Within EAM (force field), Ti₂TaNi₂Al₁₁ [P4mm, #99] is found to have a G_H of 28.22 GPa, a Young's modulus E in the Hill approximation of 75.03 GPa, an elastic constant C11 of 108.8 GPa, an elastic constant C12 of 83.07 GPa, an elastic constant C13 of 60.24 GPa and an elastic constant C33 of 72.31 GPa.

ZrIr₄Ga [F4̄3m, #216] was studied in PET-OMat-S (machine-learned potential), where its G_H equals 38.67 GPa, its Young's modulus E in the Hill approximation equals 109.6 GPa, its elastic constant C11 equals 260.9 GPa, its elastic constant C12 equals 199.1 GPa and its elastic constant C44 equals 44.92 GPa.

cubic PbHfO₃ [Pm3̄m, #221] was studied in MACE-MPA-0 (machine-learned potential), where its G_H equals 86.55 GPa, its Young's modulus E in the Hill approximation equals 222.4 GPa, its elastic constant C11 equals 318.5 GPa, its elastic constant C12 equals 99.31 GPa, its elastic constant C44 equals 73.87 GPa and its ν_H equals 0.285.

Within PET-OMat-S (machine-learned potential), ordered HfSi₀.₇₅Ge₀.₂₅ [P2/m, #10] is found to have a G_H of 40.01 GPa and a Young's modulus E in the Hill approximation of 107.9 GPa.

Within MACE-MPA-0 (machine-learned potential), Cs₂MoCl₆ [Fm3̄m, #225] is found to have a G_H of 3.41 GPa, a Young's modulus E in the Hill approximation of 8.52 GPa, an elastic constant C11 of 10.99 GPa, an elastic constant C12 of 2.99 GPa, an elastic constant C44 of 3.06 GPa and a ν_H of 0.249.

Sc₄Al₃N₇ [R3m, #160] was studied in MACE-MPA-0 (machine-learned potential), where its G_H equals 141.1 GPa, its Young's modulus E in the Hill approximation equals 348.7 GPa, its energy per atom referenced to the R3̄m-ordered phase with 29% unlike pairs equals -3.516 meV atom⁻¹, its ν_H equals 0.235, its aggregate compressional wave velocity V_P equals 9.903 km s⁻¹ and its transverse sound velocity v_t of the polycrystalline aggregate equals 5.825 km s⁻¹.

Within DFT (PBEsol), BaPbHf2O6 [Pmm2] is found to have a G_H of 85.42 GPa, a Young's modulus E in the Hill approximation of 217.7 GPa, a ν_H of 0.274, an aggregate compressional wave velocity V_P of 5.426 km s⁻¹ and a transverse sound velocity v_t of the polycrystalline aggregate of 3.027 km s⁻¹.

Au₂In₃Ag [R3m, #160] was studied in PET-OMAD-S (machine-learned potential), where its G_H equals 8.13 GPa, its Young's modulus E in the Hill approximation equals 23.53 GPa, its elastic constant C11 equals 89.32 GPa, its elastic constant C12 equals 68.02 GPa, its elastic constant C13 equals 64.38 GPa and its elastic constant C33 equals 89.54 GPa.

Within SevenNet-0 (machine-learned potential), InGaNSb [Pmm2] (remark: doubtful: it relaxed to a cell whose proportions differ from the given one's by over 8%) is found to have a G_H of 6.93 GPa, a Young's modulus E in the Hill approximation of 19.47 GPa, a ν_H of 0.405, an aggregate compressional wave velocity V_P of 2.714 km s⁻¹, a transverse sound velocity v_t of the polycrystalline aggregate of 1.086 km s⁻¹ and a Debye temperature from elastic constants of 129.5 K.

Within PET-OMat-S (machine-learned potential), Ge2SeS [P4/mmm] is found to have a G_H of 34.30 GPa, a Young's modulus E in the Hill approximation of 88.17 GPa, an elastic constant C11 of 110.9 GPa, an elastic constant C12 of 70.25 GPa, an elastic constant C13 of 23.40 GPa and an elastic constant C33 of 160.4 GPa.

Within DFT-LDA, CuAu-ordered GaAs₀.₅Sb₀.₅ is found to have a G_H of 34.75 GPa, a Young's modulus E in the Hill approximation of 87.87 GPa, an elastic constant C11 of 110.5 GPa, an elastic constant C12 of 30.77 GPa, an elastic constant C13 of 45.23 GPa and an elastic constant C33 of 95.78 GPa.

Within PET-OMat-S (machine-learned potential), Ba₂Zr₂Hf₃O₁₂ [R3̄, #148] is found to have a G_H of 62.02 GPa, a Young's modulus E in the Hill approximation of 159.2 GPa, an elastic constant C11 of 261.4 GPa, an elastic constant C12 of 108.0 GPa, an elastic constant C13 of 72.57 GPa and an elastic constant C33 of 139.9 GPa.

Within SevenNet-0 (machine-learned potential), Na₂TaNbO₆ [R3, #146] is found to have a G_H of 51.42 GPa, a Young's modulus E in the Hill approximation of 133.6 GPa, an elastic constant C11 of 199.2 GPa, an elastic constant C12 of 70.33 GPa, an elastic constant C13 of 69.19 GPa and an elastic constant C33 of 184.5 GPa.

TiCuAl [P3m1, #156] was studied in DFT (PBEsol), where its G_H equals 41.66 GPa, its Young's modulus E in the Hill approximation equals 112.0 GPa, its elastic constant C11 equals 172.7 GPa, its elastic constant C12 equals 103.1 GPa, its elastic constant C13 equals 66.41 GPa and its elastic constant C33 equals 262.7 GPa.

bcc Fe [Im-3m] was studied in MEAM (force field), where its G_H equals 86.20 GPa, its Young's modulus E in the Hill approximation equals 221.9 GPa, its elastic constant C11 equals 242.3 GPa, its elastic constant C12 equals 139.0 GPa and its elastic constant C44 equals 121.5 GPa. When Fe (Im-3m) is measured, the shear modulus is 80.26 GPa (298 K, 99.9% Fe), the Young's modulus is 210 GPa (99% Fe), the C11 is 234 GPa (single crystal, 300 K), the C12 is 135 GPa (single crystal, 293 K) and the C44 is 117.83 GPa (α, single crystal, 300 K, adiabatic).

Within PET-OMat-S (machine-learned potential), rock-salt ScSe is found to have a G_H of 29.86 GPa, a Young's modulus E in the Hill approximation of 79.83 GPa, an elastic constant C11 of 180.5 GPa, an elastic constant C12 of 31.89 GPa and an elastic constant C44 of 14.46 GPa.